DFT results

CsB2C6 (Amm2), -1.6% uniaxial strain along [010] by WC (remark: doubtful: the k-mesh, or the interpolation on it, may be too coarse) -> density of states N(E) averaged over approximately EF ± 0.2 eV 0.214 states/eV per atom
tetragonal FeRu (P4/mmm), [100] axis strained uniaxially by +1% by r2SCAN+rVV10 (remark: doubtful) -> density of states N(E) averaged over approximately EF ± 0.2 eV 1.292 states/eV per atom, Fermi-surface average of vF 4.562 10⁵ m/s, ΔE vs. the undeformed cell 1.681 meV per atom, axial stress under uniaxial loading (tensile positive) 4.728 GPa
LaMnO3 (Pm-3m), at 6 GPa by GGA-PBE -> density of states N(E) averaged over approximately EF ± 0.2 eV 0.232 states/eV per atom, spin polarisation in the vicinity of the Fermi level -26.28 %, maximum spin magnetic moment on a single atom 2.919 Bohr magnetons [experimental value: LaMnO3 (Pnma) at ambient pressure: ordered moment = 3.7 μB (for Mn)]
hexagonal NbSTe (P-6m2) by LDA -> density of states N(E) averaged over approximately EF ± 0.2 eV 1.133 states/eV per atom